{"compound": "AlIn2P2Sb", "space_group": "No. 44", "system": "+1.5% biaxial (100) strain at constant perpendicular cell length", "method": "PET-OMAD-S (machine-learned potential)", "remark": "without LO-TO splitting", "maximum zone-center phonon frequency (no LO-TO splitting) [cm-1]": 360}
{"compound": "BiAs", "space_group": "No. 160", "method": "DFT-r2SCAN", "remark": "without LO-TO splitting", "maximum zone-center phonon frequency (no LO-TO splitting) [cm-1]": 167}
{"compound": "Cu2CsBr3", "space_group": "No. 63", "system": "-2.4% (001) biaxial strain", "method": "DFT-PBE", "remark": "without LO-TO splitting", "maximum zone-center phonon frequency (no LO-TO splitting) [cm-1]": 199}
{"compound": "AlTlSb2", "space_group": "No. 115", "method": "DFT-PBEsol", "remark": "without LO-TO splitting", "maximum zone-center phonon frequency (no LO-TO splitting) [cm-1]": 289}
{"compound": "ordered Ge0.5Sn0.5O2", "space_group": "No. 14", "system": "-0.8% (001) biaxial strain", "method": "rigid-ion Morse (force field)", "remark": "without LO-TO splitting", "maximum zone-center phonon frequency (no LO-TO splitting) [cm-1]": 932}
{"compound": "Al2GaScO6", "space_group": "No. 164", "method": "MACE-MPA-0 (machine-learned potential)", "remark": "without LO-TO splitting", "maximum zone-center phonon frequency (no LO-TO splitting) [cm-1]": 719}
{"compound": "Ti2SSe3", "space_group": "P3m1", "method": "DFT (LDA)", "remark": "without LO-TO splitting", "maximum zone-center phonon frequency (no LO-TO splitting) [cm-1]": 368}
{"compound": "PbFe2CaO6", "space_group": "No. 123", "method": "PET-OMat-S (machine-learned potential)", "remark": "without LO-TO splitting", "maximum zone-center phonon frequency (no LO-TO splitting) [cm-1]": 543}
{"compound": "AlGaInN3", "space_group": "No. 8", "method": "PET-MAD-S 1.6 (machine-learned potential)", "remark": "without LO-TO splitting", "maximum zone-center phonon frequency (no LO-TO splitting) [cm-1]": 754}
{"compound": "InSc2YN4", "space_group": "No. 99", "system": "-2.25% (001) biaxial strain", "method": "DFT-PBEsol", "remark": "without LO-TO splitting", "maximum zone-center phonon frequency (no LO-TO splitting) [cm-1]": 592}
{"compound": "Y2ScAsN4", "space_group": "Pmm2", "method": "PET-OMat-S (machine-learned potential)", "remark": "without LO-TO splitting", "maximum zone-center phonon frequency (no LO-TO splitting) [cm-1]": 522}
{"compound": "beta-SbO2", "system": "+1.5% axial strain in the [100] direction", "method": "DFT-PBEsol", "remark": "without LO-TO splitting", "maximum zone-center phonon frequency (no LO-TO splitting) [cm-1]": 756}
{"compound": "ordered Ga0.5Al0.5Sb", "space_group": "No. 115", "system": "-1% (001) biaxial strain", "method": "DFT-PBE", "remark": "without LO-TO splitting", "maximum zone-center phonon frequency (no LO-TO splitting) [cm-1]": 321}
{"compound": "GaAl2P3", "space_group": "P3m1", "method": "DFT (LDA)", "remark": "without LO-TO splitting", "maximum zone-center phonon frequency (no LO-TO splitting) [cm-1]": 451}
{"compound": "rocksalt HfN", "method": "LAK", "remark": "without LO-TO splitting", "maximum zone-center phonon frequency (no LO-TO splitting) [cm-1]": 488}
{"compound": "Al4N3P", "space_group": "P-43m", "method": "DFT-PBEsol", "remark": "without LO-TO splitting", "maximum zone-center phonon frequency (no LO-TO splitting) [cm-1]": 580}